DFT results

formula, case, functional, remark, result
"3C-SiC:Bi (F-43m, 1.56% of Si sites, [Bi] = 7.6×10²⁰ cm⁻³)", "periodic array of neutral dopants, at the undoped r2SCAN lattice, no spin-orbit coupling", HSE06 on r2SCAN geometries, this method missed its lab check, optical effective mass (undoped host with as many electrons in rigid bands) 0.335 m_e; unscreened plasma energy (undoped host with as many electrons in rigid bands) 1.76 eV
3C-SiC (F-43m) with Ga on 3.7% of the Si sites (1.8×10²¹ cm⁻³), "periodic array of neutral dopants, at the undoped r2SCAN lattice, no spin-orbit coupling", HSE06 on r2SCAN geometries, this method missed its lab check, optical effective mass (undoped host with as many holes in rigid bands) 0.690 m_e; unscreened plasma energy (undoped host with as many holes in rigid bands) 1.89 eV
crystalline silicon (Fd-3m) with 2.3×10²⁰ cm⁻³ of boron impurities occupying 0.463% of the lattice sites, "periodic array of neutral dopants, at the undoped r2SCAN lattice, no spin-orbit coupling", r2SCAN, the same calculation in HSE06 missed its lab check, optical effective mass (undoped host with as many holes in rigid bands) 0.333 m_e; unscreened plasma energy (undoped host with as many holes in rigid bands) 0.975 eV
4H-SiC (P63mc) with As on 6.25% of the Si sites (3.0×10²¹ cm⁻³), "periodic array of neutral dopants, site beside 4 C (quasi-cubic), at the undoped r2SCAN lattice, site symmetry 3m, no spin-orbit coupling", LAK on r2SCAN geometries, "the same calculation in HSE06 missed its lab check; another form is close in energy, and other methods may prefer it", optical effective mass (undoped host with as many electrons in rigid bands) 0.522 m_e; unscreened plasma energy (undoped host with as many electrons in rigid bands) 2.83 eV
2H-MoSe2 (P63/mmc) with Nb on 12.5% of the Mo sites (2.0×10²¹ cm⁻³), "bulk layered crystal, periodic array of neutral dopants, at the undoped r2SCAN+rVV10 lattice, no spin-orbit coupling", LAK on r2SCAN+rVV10 geometries, the same calculation in HSE06 missed its lab check, optical effective mass (undoped host with as many holes in rigid bands) 1.05 m_e; unscreened plasma energy (undoped host with as many holes in rigid bands) 1.63 eV
3C-SiC (space group F-43m) doped with 1.8×10²¹ cm⁻³ N occupying 3.7% of the C sites, "periodic array of neutral dopants, at the undoped r2SCAN lattice, no spin-orbit coupling", LAK on r2SCAN geometries, the same calculation in HSE06 missed its lab check, optical effective mass (undoped host with as many electrons in rigid bands) 0.388 m_e; unscreened plasma energy (undoped host with as many electrons in rigid bands) 2.52 eV
P-4m2 phase of Si3Ge in which indium substitutes for 12.5% of the germanium atoms (1.5×10²¹ dopants per cm³), "ordered alloy, periodic array of neutral dopants, at the undoped r2SCAN lattice, no spin-orbit coupling", HSE06 on r2SCAN geometries, this method missed its lab check, optical effective mass (undoped host with as many holes in rigid bands) 0.375 m_e; unscreened plasma energy (undoped host with as many holes in rigid bands) 2.36 eV
3C-SiC (space group F-43m) doped with 3.0×10²¹ cm⁻³ In occupying 6.25% of the Si sites, "periodic array of neutral dopants, at the undoped r2SCAN lattice, no spin-orbit coupling", TASK on r2SCAN geometries, the same calculation in HSE06 missed its lab check, optical effective mass (undoped host with as many holes in rigid bands) 0.698 m_e; unscreened plasma energy (undoped host with as many holes in rigid bands) 2.44 eV
P-4m2 Si3Ge with 2.08% of the Ge atoms replaced by P (2.5×10²⁰ cm⁻³), "ordered alloy, periodic array of neutral dopants, at the undoped r2SCAN lattice, no spin-orbit coupling", r2SCAN, the same calculation in HSE06 missed its lab check, optical effective mass (undoped host with as many electrons in rigid bands) 0.435 m_e; unscreened plasma energy (undoped host with as many electrons in rigid bands) 0.892 eV
2H-WSe2 (P63/mmc) with As on 2.08% of the Se sites (6.7×10²⁰ cm⁻³), "bulk layered crystal, periodic array of neutral dopants, at the undoped r2SCAN+rVV10 lattice, no spin-orbit coupling", HSE06 on r2SCAN+rVV10 geometries, this method missed its lab check; the sampled k-points may miss some valleys, optical effective mass (undoped host with as many holes in jellium) 0.757 m_e; unscreened plasma energy (undoped host with as many holes in jellium) 1.11 eV
"Tl-doped SiGe (F-43m, 6.25% of Ge sites substituted, 1.5×10²¹ cm⁻³)", "ordered alloy, periodic array of neutral dopants, at the undoped r2SCAN lattice, no spin-orbit coupling", HSE06 on r2SCAN geometries, this method missed its lab check, optical effective mass (undoped host with as many holes in rigid bands) 0.349 m_e; unscreened plasma energy (undoped host with as many holes in rigid bands) 2.41 eV
3C-SiC (F-43m) with B on 6.25% of the Si sites (3.0×10²¹ cm⁻³), "periodic array of neutral dopants, at the undoped r2SCAN lattice, no spin-orbit coupling", LAK on r2SCAN geometries, the same calculation in HSE06 missed its lab check, optical effective mass (undoped host with as many holes in rigid bands) 0.736 m_e; unscreened plasma energy (undoped host with as many holes in rigid bands) 2.38 eV
SiGe (F-43m) with Tl on 3.12% of the Si sites (7.3×10²⁰ cm⁻³), "ordered alloy, periodic array of neutral dopants, at the undoped r2SCAN lattice, no spin-orbit coupling", HSE06 on r2SCAN geometries, this method missed its lab check, optical effective mass (undoped host with as many holes in rigid bands) 0.323 m_e; unscreened plasma energy (undoped host with as many holes in rigid bands) 1.77 eV
P63mc 4H-SiC with 2.78% N occupancy of the C sublattice (1.3×10²¹ cm⁻³), "periodic array of neutral dopants, site beside 4 Si (hexagonal), at the undoped r2SCAN lattice, site symmetry 3m, no spin-orbit coupling", r2SCAN, "the same calculation in HSE06 missed its lab check; another form is close in energy, and other methods may prefer it", optical effective mass (undoped host with as many electrons in rigid bands) 0.443 m_e; unscreened plasma energy (undoped host with as many electrons in rigid bands) 2.04 eV
P63mc 4H-SiC with 6.25% Al occupancy of the Si sublattice (3.0×10²¹ cm⁻³), "periodic array of neutral dopants, site beside 4 C (hexagonal), at the undoped r2SCAN lattice, site symmetry 3m, no spin-orbit coupling", LAK on r2SCAN geometries, "the same calculation in HSE06 missed its lab check; another form is close in energy, and other methods may prefer it", optical effective mass (undoped host with as many holes in rigid bands) 1.12 m_e; unscreened plasma energy (undoped host with as many holes in rigid bands) 1.93 eV
Si (Fd-3m) substitutionally doped with 1.5×10²¹ cm⁻³ As (3.12 at.%), "periodic array of neutral dopants, at the undoped r2SCAN lattice, no spin-orbit coupling", LAK on r2SCAN geometries, the same calculation in HSE06 missed its lab check, optical effective mass (undoped host with as many electrons in rigid bands) 0.388 m_e; unscreened plasma energy (undoped host with as many electrons in rigid bands) 2.35 eV
2H-MoSe2 (P63/mmc) with Ta on 4.17% of the Mo sites (6.7×10²⁰ cm⁻³), "bulk layered crystal, periodic array of neutral dopants, at the undoped r2SCAN+rVV10 lattice, no spin-orbit coupling", r2SCAN on r2SCAN+rVV10 geometries, the same calculation in HSE06 missed its lab check, optical effective mass (undoped host with as many holes in rigid bands) 1.00 m_e; unscreened plasma energy (undoped host with as many holes in rigid bands) 0.963 eV
3C-SiC (space group F-43m) doped with 1.5×10²¹ cm⁻³ P occupying 3.12% of the C sites, "periodic array of neutral dopants, at the undoped r2SCAN lattice, no spin-orbit coupling", TASK on r2SCAN geometries, the same calculation in HSE06 missed its lab check, optical effective mass (undoped host with as many electrons in rigid bands) 0.348 m_e; unscreened plasma energy (undoped host with as many electrons in rigid bands) 2.45 eV
3C-SiC (space group F-43m) doped with 1.5×10²¹ cm⁻³ Bi occupying 3.12% of the Si sites, "periodic array of neutral dopants, at the undoped r2SCAN lattice, no spin-orbit coupling", HSE06 on r2SCAN geometries, this method missed its lab check, optical effective mass (undoped host with as many electrons in rigid bands) 0.362 m_e; unscreened plasma energy (undoped host with as many electrons in rigid bands) 2.40 eV
"3C-SiC:As (F-43m, 1.56% of Si sites, [As] = 7.6×10²⁰ cm⁻³)", "periodic array of neutral dopants, at the undoped r2SCAN lattice, no spin-orbit coupling", LAK on r2SCAN geometries, the same calculation in HSE06 missed its lab check, optical effective mass (undoped host with as many electrons in rigid bands) 0.352 m_e; unscreened plasma energy (undoped host with as many electrons in rigid bands) 1.72 eV
SiGe (F-43m) with P on 3.12% of the Ge sites (7.3×10²⁰ cm⁻³), "ordered alloy, periodic array of neutral dopants, at the undoped r2SCAN lattice, no spin-orbit coupling", HSE06 on r2SCAN geometries, this method missed its lab check, optical effective mass (undoped host with as many electrons in rigid bands) 0.361 m_e; unscreened plasma energy (undoped host with as many electrons in rigid bands) 1.67 eV
"P-doped SiGe (F-43m, 2.2×10²⁰ cm⁻³, 0.926% of Ge sites substituted)", "ordered alloy, periodic array of neutral dopants, at the undoped r2SCAN lattice, no spin-orbit coupling", TASK on r2SCAN geometries, the same calculation in HSE06 missed its lab check, optical effective mass (undoped host with as many electrons in rigid bands) 0.306 m_e; unscreened plasma energy (undoped host with as many electrons in rigid bands) 0.988 eV
3C-SiC (space group F-43m) doped with 1.8×10²¹ cm⁻³ As occupying 3.7% of the C sites, "periodic array of neutral dopants, at the undoped r2SCAN lattice, no spin-orbit coupling", HSE06 on r2SCAN geometries, this method missed its lab check, optical effective mass (undoped host with as many electrons in rigid bands) 0.371 m_e; unscreened plasma energy (undoped host with as many electrons in rigid bands) 2.58 eV
Si (Fd-3m) substitutionally doped with 1.5×10²¹ cm⁻³ Sb (3.12 at.%), "periodic array of neutral dopants, at the undoped r2SCAN lattice, no spin-orbit coupling", TASK on r2SCAN geometries, the same calculation in HSE06 missed its lab check, optical effective mass (undoped host with as many electrons in rigid bands) 0.360 m_e; unscreened plasma energy (undoped host with as many electrons in rigid bands) 2.44 eV
3C-SiC (space group F-43m) doped with 1.8×10²¹ cm⁻³ P occupying 3.7% of the C sites, "periodic array of neutral dopants, at the undoped r2SCAN lattice, no spin-orbit coupling", LAK on r2SCAN geometries, the same calculation in HSE06 missed its lab check, optical effective mass (undoped host with as many electrons in rigid bands) 0.388 m_e; unscreened plasma energy (undoped host with as many electrons in rigid bands) 2.52 eV
P-4m2 Si3Ge with 6.25% of the Ge atoms replaced by P (7.5×10²⁰ cm⁻³), "ordered alloy, periodic array of neutral dopants, at the undoped r2SCAN lattice, no spin-orbit coupling", HSE06 on r2SCAN geometries, this method missed its lab check, optical effective mass (undoped host with as many electrons in rigid bands) 0.433 m_e; unscreened plasma energy (undoped host with as many electrons in rigid bands) 1.55 eV
SiGe (F-43m) with B on 3.12% of the Ge sites (7.3×10²⁰ cm⁻³), "ordered alloy, periodic array of neutral dopants, at the undoped r2SCAN lattice, no spin-orbit coupling", HSE06 on r2SCAN geometries, this method missed its lab check, optical effective mass (undoped host with as many holes in rigid bands) 0.323 m_e; unscreened plasma energy (undoped host with as many holes in rigid bands) 1.77 eV
P-4m2 phase of Si3Ge in which tellurium substitutes for 12.5% of the germanium atoms (1.5×10²¹ dopants per cm³), "ordered alloy, periodic array of neutral dopants, at the undoped r2SCAN lattice, no spin-orbit coupling", LAK on r2SCAN geometries, the same calculation in HSE06 missed its lab check; the sampled k-points may miss some valleys, optical effective mass (undoped host with as many electrons in jellium) 0.468 m_e; unscreened plasma energy (undoped host with as many electrons in jellium) 2.98 eV
2H-WSe2 (space group P63/mmc) doped with 2.0×10²¹ cm⁻³ arsenic occupying 6.25% of the selenium sites, "bulk layered crystal, periodic array of neutral dopants, at the undoped r2SCAN+rVV10 lattice, no spin-orbit coupling", HSE06 on r2SCAN+rVV10 geometries, this method missed its lab check; the sampled k-points may miss some valleys, optical effective mass (undoped host with as many holes in jellium) 0.798 m_e; unscreened plasma energy (undoped host with as many holes in jellium) 1.87 eV
heavily Ga-doped Si3Ge (P-4m2) with 3.12% substitution on the Ge sublattice (3.8×10²⁰ cm⁻³), "ordered alloy, periodic array of neutral dopants, at the undoped r2SCAN lattice, no spin-orbit coupling", TASK on r2SCAN geometries, the same calculation in HSE06 missed its lab check, optical effective mass (undoped host with as many holes in rigid bands) 0.295 m_e; unscreened plasma energy (undoped host with as many holes in rigid bands) 1.33 eV
P63mc 4H-SiC with 2.08% N occupancy of the C sublattice (1.0×10²¹ cm⁻³), "periodic array of neutral dopants, site beside 4 Si (quasi-cubic), at the undoped r2SCAN lattice, site symmetry 3m, no spin-orbit coupling", TASK on r2SCAN geometries, "the same calculation in HSE06 missed its lab check; another form is close in energy, and other methods may prefer it", optical effective mass (undoped host with as many electrons in rigid bands) 0.416 m_e; unscreened plasma energy (undoped host with as many electrons in rigid bands) 1.83 eV
P63mc 4H-SiC with 2.08% B occupancy of the C sublattice (1.0×10²¹ cm⁻³), "periodic array of neutral dopants, site beside 4 Si (quasi-cubic), at the undoped r2SCAN lattice, site symmetry 3m, no spin-orbit coupling", TASK on r2SCAN geometries, "the same calculation in HSE06 missed its lab check; another form is close in energy, and other methods may prefer it", optical effective mass (undoped host with as many holes in rigid bands) 1.02 m_e; unscreened plasma energy (undoped host with as many holes in rigid bands) 1.17 eV